DFT results

Crystal, Symmetry, Method, Re εr at 633 nm wavelength, ε″(633 nm)
AgGa, No. 166, r2SCAN, -27, 21
BCaPdRh2, No. 123, r2SCAN, 2.0, 26
Mo2N, No. 166, r2SCAN, 3.9, 24
Ni5S8, No. 216, r2SCAN, -2.6, 16
CuMg2Sc3, No. 123, r2SCAN, -5.9, 13
Zr2VRu5B2, P4/mbm, r2SCAN, 14, 34
Ag2Au2InMgSc2, No. 115, r2SCAN, -5.8, 10
CaIr4Mg, No. 216, r2SCAN, -16, 41
AlMn3Ru4, No. 47, r2SCAN, 2.7, 26
As4Mg3Ni7, No. 12, r2SCAN, 0.38, 16
beta-HgS, F-43m, r2SCAN+rVV10, 8.1, 3.6
Pd9Sc2Ta, No. 123, r2SCAN, 19, 42
AgY4Zn3, No. 123, r2SCAN, -0.58, 15
Nb6Sn6Y, No. 71, r2SCAN, 1.7, 19
GaSe2Ta, No. 187, r2SCAN, 9.8, 9.2
AuCuSn3, No. 2, r2SCAN, -26, 19